Simulation summary

Calculations on Y6C2Te3Se (C2/m) with r2SCAN yield a C46 of -6.0 GPa.